DFT results

We ran r²SCAN on orthorhombic Na3Co2O6 [Fdd2] (remark: the magnetic order is undecided) and found that its maximum local magnetic moment is 0.99 μ_B, its Js is 0.31 T and its absolute value of the spin polarization at EF is 100 %.
When monoclinic potassium diuranate [P21/m] is calculated with r2SCAN+rVV10, the mass density is 6.18 g cm⁻³, the decomposition energy ΔEd (compound minus competing phases) is -73 meV per atom and the atomization energy per atom is 6.16 eV/atom.